LaMoAl4 (space group Pmma, no. 51) by PET-OMat-S (machine-learned potential) => lowest optical phonon at the zone centre (negative if imaginary) 80.87 cm⁻¹
trimanganese silicide (space group Pm-3n, no. 223) by PET-OMat-S (machine-learned potential) => lowest optical phonon at the zone centre (negative if imaginary) 174.0 cm⁻¹
KCoC4O4 (space group I-4, no. 82) by PET-OMat-S (machine-learned potential) => lowest optical phonon at the zone centre (negative if imaginary) 64.05 cm⁻¹
ordered W0.5Mo0.5Te2 (space group Amm2, no. 38) by rev-vdW-DF2 => lowest optical phonon at the zone centre (negative if imaginary) 77.31 cm⁻¹
carbon diselenide (space group Pa-3, no. 205), under 3 GPa pressure by rVV10 => lowest optical phonon at the zone centre (negative if imaginary) 36.65 cm⁻¹
La3RhSe2 (space group I4/mmm, no. 139) by HSE => lowest optical phonon at the zone centre (negative if imaginary) 23.57 cm⁻¹
HfNiSi3 (space group Cmmm) by HSE => lowest optical phonon at the zone centre (negative if imaginary) 52.50 cm⁻¹
Al3N2As (space group I-4m2), +1.5% biaxial strain in the (001) plane, other dimensions held by PET-OMAD-S (machine-learned potential) => lowest optical phonon at the zone centre (negative if imaginary) 143.8 cm⁻¹
C2P4O4Se3 (space group C2/c, no. 15) by r2SCAN+D4 => lowest optical phonon at the zone centre (negative if imaginary) -38.62 cm⁻¹
TiNbMo6 (space group P4/mmm) by MACE-MPA-0 (machine-learned potential) => lowest optical phonon at the zone centre (negative if imaginary) 142.3 cm⁻¹
CsSbTe2 (space group R3m, no. 160) by r²SCAN => lowest optical phonon at the zone centre (negative if imaginary) 42.69 cm⁻¹
CeMnOTe2 (space group C2/m, no. 12) by PET-OMat-S (machine-learned potential) => lowest optical phonon at the zone centre (negative if imaginary) 53.21 cm⁻¹
Ca4BiSe2Cl (space group I4/mmm, no. 139) by GGA-PBEsol => lowest optical phonon at the zone centre (negative if imaginary) 57.06 cm⁻¹
Lu2S2Te (space group Immm, no. 71) by PET-OMat-S (machine-learned potential) => lowest optical phonon at the zone centre (negative if imaginary) 34.62 cm⁻¹
Pb3ZnSSe3 (space group Cm, no. 8) by GGA-PBEsol => lowest optical phonon at the zone centre (negative if imaginary) 34.65 cm⁻¹
Ni5GeAs (space group P4/mmm, no. 123) by PET-OMat-S (machine-learned potential) => lowest optical phonon at the zone centre (negative if imaginary) 140.5 cm⁻¹
TlH3Cu2S2O10 (space group C2/m, no. 12) by SevenNet-0 (machine-learned potential) => lowest optical phonon at the zone centre (negative if imaginary) -431.6 cm⁻¹
NbCo2Al (space group P4/mmm) by GGA-PBEsol => lowest optical phonon at the zone centre (negative if imaginary) 166.9 cm⁻¹
ordered MnSe0.75S0.25 (space group P-43m, no. 215) by r²SCAN (remark: not the ground state) => lowest optical phonon at the zone centre (negative if imaginary) 62.67 cm⁻¹
MoAu3 (space group Pmmn, no. 59) by EAM (force field) => lowest optical phonon at the zone centre (negative if imaginary) 48.95 cm⁻¹
Ta2MoPt (space group P4/mmm, no. 123) by HSE => lowest optical phonon at the zone centre (negative if imaginary) 107.4 cm⁻¹
RbAgSiF6 (space group P312) by r²SCAN => lowest optical phonon at the zone centre (negative if imaginary) -33.25 cm⁻¹
cubic magnesium silicide by GGA-PBEsol => lowest optical phonon at the zone centre (negative if imaginary) 259.7 cm⁻¹
TaZnPd6 (space group P-6m2, no. 187) by PET-OMat-S (machine-learned potential) => lowest optical phonon at the zone centre (negative if imaginary) 26.24 cm⁻¹